First-principles data

Formula & Space group & Case & Method & Remark & Result \\
\hline
monoclinic La$_2$CoAg(010) & #11 & 8.9 Å slab & MS-B86bl & doubtful: it includes the strain energy of another functional's geometry & specific surface energy 0.65 J m-2 \\
Hf2NbMn3 & P4/mmm & - & GGA-PBEsol & - & density of states N(E) averaged over approximately E$_F$ ± 0.4 eV 1.042 states/eV per atom; near-E$_F$ spin polarization -9.48 %; maximum local spin moment 0.317 μB \\
tetragonal Hf$_4$CuGa(101) & #124 & 6.1 Å slab & BEEF-vdW & - & density of states N(E) averaged over approximately E$_F$ ± 0.2 eV 1.161 states/eV per atom \\
tetragonal LaAgSb$_2$ & #129 & neutral antimony-site vacancy (VSb) (8-fold site), cell size N$_{atoms}$ = 32 & GGA-PBEsol & doubtful & density of states N(E) averaged over approximately E$_F$ ± 0.4 eV 0.300 states/eV per atom \\
tetragonal Au$_2$Cu$_2$Sn & #107 & platinum replacing gold (PtAu) (10-fold site), substituted fraction x = 1/10 & r2SCAN+SOC & - & substitution energy E$_{sub}$ -0.29 eV \\
monoclinic SnZnO$_2$ & #6 & - & HSE06 & - & calculated VBM–CBM gap 1.80 eV \\
rhombohedral PtAgCu$_5$Al & #160 & - & r²SCAN & - & density of states N(E) averaged over approximately E$_F$ ± 0.4 eV 0.336 states/eV per atom \\
rhombohedral Ti$_3$InN & #166 & silver replacing titanium (AgTi), substituted fraction x = 1/21 & HSE06 & - & substitution energy E$_{sub}$ 1.65 eV \\
cubic Ca$_6$Sn$_2$NF & #225 & - & GGA-PBEsol & - & strong-absorption edge at α = 10 × 10⁴ cm⁻¹ 0.936 eV; optical reflectance for 589 nm light 40.80 %; n(589 nm) 3.515; optical constant k at λ = 589 nm 1.834; n(193 nm) 0.713; optical constant k at λ = 193 nm 1.417 \\
cubic La$_3$TlC & #221 & neutral lanthanum interstitial ($\mathrm{La_{i}}$), cell size N$_{atoms}$ = 35 & r²SCAN & - & density of states N(E) averaged over approximately E$_F$ ± 0.4 eV 0.554 states/eV per atom \\
orthorhombic Ta$_7$Mo & #47 & tungsten replacing tantalum (WTa) (site 4 of 5), substituted fraction x = 1/28 & PET-MAD-S 1.6 (machine-learned potential) & - & substitution energy E$_{sub}$ 0.00 eV \\
Sc2Ga3AlN6 & Cmmm & (010) surface, 19.2 Å film & GGA-PBEsol & - & calculated VBM–CBM gap 0.39 eV \\
trigonal Co$_9$B$_2$CSn$_3$ & #164 & - & GGA-PBEsol & - & density of states N(E) averaged over approximately E$_F$ ± 0.4 eV 0.803 states/eV per atom; formation energy referenced to the Pm$\bar{3}$m phases of Co$_3$BSn and Co$_3$CSn -9.283 meV per atom \\
tetragonal Hf$_3$Al$_2$(100) & #136 & 15.0 Å slab & mBEEF & - & WF 3.84 eV \\
Cs2CaCd2S4 & C2/m & (010) surface, 6.3 Å film & GGA-PBEsol & doubtful: the cell's symmetry or starting geometry may have kept it from a lower structure & specific surface energy 0.56 J m-2 \\
tetragonal CaIn$_2$Ga$_2$(100) & #139 & 4.6 Å slab & mTASK & doubtful & density of states N(E) averaged over approximately E$_F$ ± 0.2 eV 0.419 states/eV per atom \\